aluminum substituted on an Si site at the coincidence interface of tetragonal MoSi2(110) with Si-terminated 3C-polytype SiC(111), one solute atom per 0.71 nm², with SiC strained -2% and -2.3% to fit a 4:9 surface-cell match at 0.1° rotation by r²SCAN (remark: not checked against measurements; an idealized interface, with no sites tried inside the SiC; includes a transfer of charge that parted faces wouldn't have) => solute energy on the SiC fracture surface minus that on a substitutional site in bulk MoSi2 -0.01 eV